DFT results

Crystal & Space group & Case & Method & Remark & Result \\
\hline
bare Ag(111) & - & band of the antisymmetric C-H stretch of CH3 bonded to Si (6 modes per cell) at the reacting site after the step SiMe3(NMe2) → SiMe3* + NMe2*, 1.2 nm² cell & r²SCAN+rVV10 & such values missed their lab check in r2SCAN+rVV10; the product may have lower forms & intensity-weighted band center in the harmonic approximation 3061 cm^-1; anharmonic wavenumber estimated from a Morse potential 2930 cm^-1; harmonic vibrational frequency upon H-to-D isotopic substitution 2263 cm^-1 \\
electron-induced ion-pair dissociation of gaseous Cr(CO)4(NH3) into NH3⁺ and Cr(CO)4⁻ & - & - & r²SCAN-D4//ωB97X-D3(BJ) & not checked against measurements & thermochemical threshold at 0 K 9.35 eV \\
AlN & No. 186 & interstitial C at the threading screw (c-type) dislocation, [0001] Burgers vector, [0001] line, energetically preferred core among those found, defect–defect distance along the line 10.0 Å & r2SCAN & - & nearest-neighbor distance of C in bulk, q = 0 1.31 Å; Löwdin charge of C in the bulk, charge state 0 -0.50 e; m_Hirshfeld(C) in the bulk, q = 0 0.67 Bohr magnetons; ΔV_rel (bulk, q = 0) 13.1 Å3 \\
a-SiO2 carrying 2.1 trimethylsilyloxy groups and 2.1 OH per square nanometre & - & C atom (in C5H9N2, which has no bond to the surface; bonded to H, C and N; one of 2 alike) of reacted 1,3-dimethylimidazol-2-ylidene (turned into C5H9N2 (with H from the slab, with no bond to the surface)), at a coverage of 0.69/nm² & PBEsol ΔSCF on r²SCAN+rVV10 geometries & its lab check passed, but had no case like this; one small patch, and a learned potential made the glass; the surface is metastable, as it has a lower form; other products may be lower & C 1s binding energy (referenced to the vacuum level of the adsorbate-free surface, calibrated to one measured line) 291.76 eV \\
SiH2(NHtBu)2 adsorbed on bare rutile TiO2(110) & - & coverage 0.65 per nm², reacted: its Si on 1 O, rearranged, and in the adsorbate 1 Si-H bond opened and 1 N-H bond formed & r²SCAN+rVV10 & not checked against measurements; electrons probably enter the slab's conduction band, so it's sensitive to the cell and method; depends on the slab's thickness; other products may be lower & reactive adsorption energy from the gas (negative if exothermic) -2.64 eV \\
amorphous In-Ga-Zn oxide (In:Ga:Zn = 10:1:1) & - & O atom (bonded to 3 In and 1 Ga; to 2 In and 1 Ga without the defect; 3.26 Å from the defect) at interstitial H (charge -1; as a hydroxyl; nearest metals In at 2.7 Å, In at 2.8 Å, In at 2.8 Å, In at 3.0 Å and In at 3.0 Å) & LAK on r²SCAN geometries & such values missed their lab check; a learned potential made the glass; metals trap two of the electrons, and in HSE06 such forms are almost never as stable as charge +1; includes a lasting rearrangement of the glass & ¹⁷O NMR quadrupolar coupling parameter C_Q 2.63 MHz \\
Si dangling bond backed by two Si and one O, with the dangling-bond Si swapped for Sb, near the Al2O3 interface on Si(001) & - & 0.6 Å from the bottom Al2O3/Si(001) interface (interface 2), on the Si side & HSE06 & one site in one model & total spin magnetic moment (q = -2) 0.00 Bohr magnetons; shortest bond length of the Sb atom, to Si, charge state -2 2.542 Å; partial charge of the antimony atom from intrinsic atomic orbitals, charge state -2 -0.17 e \\
AlAs & F-43m & recoiling Al atom, bonded to 4 As, 144-atom cell at 0 K, kicked along [0.34 0.92 -1], 49° from pointing at a bonded neighbour, on a line that passes 1.0 Å from the Al atom 3.9 Å ahead, one trajectory after a recoil of 9.95 eV & r²SCAN molecular dynamics & - & E_pot(t = 3.99 fs) − E_pot(perfect crystal) 0.47 eV; E_pot(t = 5.35 fs) − E_pot(perfect crystal) 0.80 eV; E_pot(t = 8.16 fs) − E_pot(perfect crystal) 1.60 eV; E_pot(t = 11.12 fs) − E_pot(perfect crystal) 2.41 eV; E_pot(t = 15.85 fs) − E_pot(perfect crystal) 3.13 eV; E_pot(t = 24.27 fs) − E_pot(perfect crystal) 3.51 eV \\